Within r2SCAN, with a core hole, trigonal ReAgO₄ (P3₁21, no. 152) (element: O) is found to have a mean O 1s BE (with core hole) of 529.65 eV and a maximum O 1s BE difference between sites of 0.17 eV.